Calculated properties

crystal & space group & system & functional & result \\
\hline
GaAl$_{7}$Te$_{2}$Se$_{2}$S$_{4}$ & - & 2D form & DFT (PBE) & ionization energy 5.3 eV \\
(110) cubic AgMg surface & Pm$\bar{3}$m & 9.1 Å slab & EAM (force field) & surface energy 0.5 J/m2 \\
(110) tetragonal NiRuGe$_{2}$ surface & P4/mmm & 6.4 Å slab & r2SCAN meta-GGA & density of states within about 0.2 eV of the Fermi level 0.567 states/eV per atom \\
Ti3CoPd2Ge3 & Amm2 & (110) surface, 3.5 Å film & r2SCAN meta-GGA & density of states within about 0.2 eV of the Fermi level 0.835 states/eV per atom \\